Simulation summary

r2SCAN meta-GGA gives Ga₅P₂As₃ (Imm2, no. 44) a hole effective mass mh* harmonically averaged over directions of 0.194 mₑ.
GGA-PBE predicts that InScAl2O6 (I-42m) (on the lattice of YScAl2O6) has a hole effective mass mh* harmonically averaged over directions of 0.976 mₑ.
RPBE gives Be₂ZnCd₃SSe₅ (P3m1, no. 156) a hole effective mass mh* harmonically averaged over directions of 0.374 mₑ.
GGA-PBEsol predicts that ZnMnS₂ (R3m, no. 160) (remark: not the ground state; doubtful: the gap is so narrow that the bands may be inverted) has a hole effective mass mh* harmonically averaged over directions of 0.385 mₑ.
GGA-PBEsol predicts that Ge₂NPO (Cc, no. 9) (remark: doubtful) has a hole effective mass mh* harmonically averaged over directions of 1.528 mₑ.
GGA-PBEsol predicts that Pb₂ZrSnO₆ (Amm2, no. 38) ((100) biaxial strain, ε = -1.5%) has a hole effective mass mh* harmonically averaged over directions of 0.579 mₑ, a strain energy Es of 6.340 meV/atom and a mean in-plane stress σ∥ (positive = tensile) of -4.723 GPa.
DFT-LDA predicts that KLaSn₂O₆ (P4/mmm, no. 123) (remark: doubtful) has a hole effective mass mh* harmonically averaged over directions of 1.880 mₑ.
rev-vdW-DF2 gives WMoO₆ (P2₁/m, no. 11) (under biaxial strain of +2.25% in the (001) plane, other dimensions fixed) a hole effective mass mh* harmonically averaged over directions of 1.826 mₑ, a strain energy Es of 11.32 meV/atom and a mean in-plane stress σ∥ (positive = tensile) of 6.271 GPa.
optB88-vdW predicts that Ga₃Al₃P₂As₄ (P3m1, no. 156) (+2.25% [11̄00]/[0001] shear strain) has a hole effective mass mh* harmonically averaged over directions of 0.199 mₑ.
GGA-PBE predicts that ScSn₂BiO₆ (Imm2, no. 44) has a hole effective mass mh* harmonically averaged over directions of 0.922 mₑ.
GGA-PBE predicts that Na3AgS2 (Ibam) has a hole effective mass mh* harmonically averaged over directions of 1.257 mₑ.
GGA-PBE gives Cd6TeS3Se2 (Cm) (remark: doubtful) a hole effective mass mh* harmonically averaged over directions of 0.253 mₑ.